[DFT-r2SCAN] Li2PaPt2 (R-3m): zz component of the Pt electric-field-gradient tensor in its principal axis system = -25.4 ×10²¹ V/m², EFG asymmetry (Pt) = 0.00
[DFT-r2SCAN] tetragonal Au2RhIn (P4/mmm): zz component of the Au electric-field-gradient tensor in its principal axis system = 14.8 ×10²¹ V/m², EFG asymmetry (Au) = 0.92, Au quadrupolar coupling constant C_Q (absolute value) = 196 MHz, highest-frequency Au NQR line = 111 MHz
[r2SCAN+rVV10] rhombohedral CsK2Au3P2 (R-3m): zz component of the Au electric-field-gradient tensor in its principal axis system = -53.3 ×10²¹ V/m², EFG asymmetry (Au) = 0.05, Au quadrupolar coupling constant C_Q (absolute value) = 705 MHz, highest-frequency Au NQR line = 353 MHz
[r2SCAN+rVV10] tetragonal Hg2TeS (P-4m2): zz component of the Hg electric-field-gradient tensor in its principal axis system = -2.22 ×10²¹ V/m², EFG asymmetry (Hg) = 0.34, Hg quadrupolar coupling constant C_Q (absolute value) = 20.8 MHz, highest-frequency Hg NQR line = 10.6 MHz
[DFT-r2SCAN] tetragonal Ir2AuB2 (I4/mmm): zz component of the Ir electric-field-gradient tensor in its principal axis system = 9.55 ×10²¹ V/m², EFG asymmetry (Ir) = 0.00, Ir quadrupolar coupling constant C_Q (absolute value) = 188 MHz, highest-frequency Ir NQR line = 94.2 MHz, zz component of the Au electric-field-gradient tensor in its principal axis system = 11.1 ×10²¹ V/m², EFG asymmetry (Au) = 0.00
[DFT-r2SCAN] Y2PtAl6 (P-3m1): zz component of the Pt electric-field-gradient tensor in its principal axis system = -1.11 ×10²¹ V/m², EFG asymmetry (Pt) = 0.00
[DFT-r2SCAN] orthorhombic VRhIr (Cmcm): zz component of the Ir electric-field-gradient tensor in its principal axis system = 7.64 ×10²¹ V/m², EFG asymmetry (Ir) = 0.93, Ir quadrupolar coupling constant C_Q (absolute value) = 151 MHz, highest-frequency Ir NQR line = 85.6 MHz
[r2SCAN+rVV10] orthorhombic Cs2HgBr (Cmcm): zz component of the Hg electric-field-gradient tensor in its principal axis system = 15.1 ×10²¹ V/m², EFG asymmetry (Hg) = 0.83, Hg quadrupolar coupling constant C_Q (absolute value) = 142 MHz, highest-frequency Hg NQR line = 78.6 MHz
[DFT-r2SCAN] Hf2NiPt (Amm2): zz component of the Pt electric-field-gradient tensor in its principal axis system = 35.4 ×10²¹ V/m², EFG asymmetry (Pt) = 0.14
[DFT-r2SCAN] monoclinic PtCu2Au3 (C2/m): zz component of the Pt electric-field-gradient tensor in its principal axis system = -5.93 ×10²¹ V/m², EFG asymmetry (Pt) = 0.57
[DFT-r2SCAN] tetragonal MnCuAu2 (I4/mmm): zz component of the Au electric-field-gradient tensor in its principal axis system = 3.62 ×10²¹ V/m², EFG asymmetry (Au) = 0.06, Au quadrupolar coupling constant C_Q (absolute value) = 47.9 MHz, highest-frequency Au NQR line = 24.0 MHz
[r2SCAN+rVV10] monoclinic Ba2Ca2Rh (C2/m): zz component of the Rh electric-field-gradient tensor in its principal axis system = -4.22 ×10²¹ V/m², EFG asymmetry (Rh) = 0.53
[DFT-r2SCAN] monoclinic PdAu2Zn6 (C2/m): zz component of the Au electric-field-gradient tensor in its principal axis system = -9.51 ×10²¹ V/m², EFG asymmetry (Au) = 0.33
[DFT-r2SCAN] tetragonal BaCaZn (I4mm): zz component of the Ca electric-field-gradient tensor in its principal axis system = 1.39 ×10²¹ V/m², EFG asymmetry (Ca) = 0.00
[DFT-r2SCAN] orthorhombic Sc2RhPtIn4 (Amm2): zz component of the Pt electric-field-gradient tensor in its principal axis system = 8.41 ×10²¹ V/m², EFG asymmetry (Pt) = 0.32
[DFT-r2SCAN] double perovskite LiSm2IrO6: zz component of the Ir electric-field-gradient tensor in its principal axis system = 24.5 ×10²¹ V/m², EFG asymmetry (Ir) = 0.24
[DFT-r2SCAN] tetragonal TaVIr2 (P4/mmm): zz component of the Ir electric-field-gradient tensor in its principal axis system = 6.63 ×10²¹ V/m², EFG asymmetry (Ir) = 0.45, Ir quadrupolar coupling constant C_Q (absolute value) = 131 MHz, highest-frequency Ir NQR line = 67.6 MHz
[DFT-r2SCAN] monoclinic HfIr (P21/m): zz component of the Hf electric-field-gradient tensor in its principal axis system = 9.33 ×10²¹ V/m², Hf quadrupolar coupling constant C_Q (absolute value) = 760 MHz, highest-frequency Hf NQR line = 154 MHz, zz component of the Ir electric-field-gradient tensor in its principal axis system = 7.29 ×10²¹ V/m², EFG asymmetry (Ir) = 0.64
[DFT-r2SCAN] tetragonal CaNiIrGe2 (I-4m2): zz component of the Ir electric-field-gradient tensor in its principal axis system = -7.68 ×10²¹ V/m², EFG asymmetry (Ir) = 0.00, Ir quadrupolar coupling constant C_Q (absolute value) = 152 MHz, highest-frequency Ir NQR line = 75.8 MHz
[r2SCAN+rVV10] KYHgCl6 (P-31c): zz component of the Hg electric-field-gradient tensor in its principal axis system = 0.50 ×10²¹ V/m², EFG asymmetry (Hg) = 0.00, Hg quadrupolar coupling constant C_Q (absolute value) = 4.72 MHz, highest-frequency Hg NQR line = 2.36 MHz
[DFT-r2SCAN] rhombohedral LaMg2Au2Ge2 (R-3m): zz component of the Ge electric-field-gradient tensor in its principal axis system = -0.57 ×10²¹ V/m², Ge quadrupolar coupling constant C_Q (absolute value) = 2.69 MHz, highest-frequency Ge NQR line = 0.449 MHz
[DFT-r2SCAN] ReB2-type osmium diboride: zz component of the Os electric-field-gradient tensor in its principal axis system = -22.8 ×10²¹ V/m², EFG asymmetry (Os) = 0.00, Os quadrupolar coupling constant C_Q (absolute value) = 473 MHz, highest-frequency Os NQR line = 237 MHz
[DFT-r2SCAN] rhombohedral Sc4IrZnGa2 (R-3m): zz component of the Ir electric-field-gradient tensor in its principal axis system = 7.95 ×10²¹ V/m², EFG asymmetry (Ir) = 0.00, Ir quadrupolar coupling constant C_Q (absolute value) = 157 MHz, highest-frequency Ir NQR line = 78.4 MHz
[DFT-r2SCAN] Ca2AuGeSi2 (Fmmm): zz component of the Au electric-field-gradient tensor in its principal axis system = 33.7 ×10²¹ V/m², EFG asymmetry (Au) = 0.35, Au quadrupolar coupling constant C_Q (absolute value) = 445 MHz, highest-frequency Au NQR line = 227 MHz, EFG asymmetry (Ge) = 0.58
[DFT-r2SCAN] orthorhombic PdPtAl (Pnma): zz component of the Pt electric-field-gradient tensor in its principal axis system = -15.2 ×10²¹ V/m², EFG asymmetry (Pt) = 0.33
[DFT-r2SCAN] monoclinic Sr4Au2In5 (P2/m): zz component of the Au electric-field-gradient tensor in its principal axis system = 30.6 ×10²¹ V/m², EFG asymmetry (Au) = 0.21, Au quadrupolar coupling constant C_Q (absolute value) = 405 MHz, highest-frequency Au NQR line = 204 MHz
[DFT-r2SCAN] LaAuO2 (R-3m): zz component of the Au electric-field-gradient tensor in its principal axis system = -44.0 ×10²¹ V/m², EFG asymmetry (Au) = 0.00
[DFT-r2SCAN] tetragonal MgNiAu2 (P4/mmm): zz component of the Au electric-field-gradient tensor in its principal axis system = -13.1 ×10²¹ V/m², EFG asymmetry (Au) = 0.65, Au quadrupolar coupling constant C_Q (absolute value) = 174 MHz, highest-frequency Au NQR line = 92.7 MHz
[DFT-r2SCAN] tetragonal YPt2Zn2 (I4/mmm): zz component of the Pt electric-field-gradient tensor in its principal axis system = -27.6 ×10²¹ V/m², EFG asymmetry (Pt) = 0.00
[DFT-r2SCAN] tetragonal Sr5Ni2Sb (I4/mcm): zz component of the Ni electric-field-gradient tensor in its principal axis system = 1.90 ×10²¹ V/m², EFG asymmetry (Ni) = 0.33, Ni quadrupolar coupling constant C_Q (absolute value) = 7.46 MHz, highest-frequency Ni NQR line = 3.80 MHz, zz component of the Sb electric-field-gradient tensor in its principal axis system = 4.78 ×10²¹ V/m², EFG asymmetry (Sb) = 0.00
[r2SCAN+rVV10] trigonal Pt2RhTe6 (P-31m): zz component of the Pt electric-field-gradient tensor in its principal axis system = 8.32 ×10²¹ V/m², EFG asymmetry (Pt) = 0.00
[r2SCAN+rVV10] monoclinic Ba3SrIr (Cc): zz component of the Sr electric-field-gradient tensor in its principal axis system = -4.12 ×10²¹ V/m², EFG asymmetry (Sr) = 0.11, Sr quadrupolar coupling constant C_Q (absolute value) = 30.4 MHz, highest-frequency Sr NQR line = 5.06 MHz, zz component of the Ir electric-field-gradient tensor in its principal axis system = -6.39 ×10²¹ V/m², EFG asymmetry (Ir) = 0.70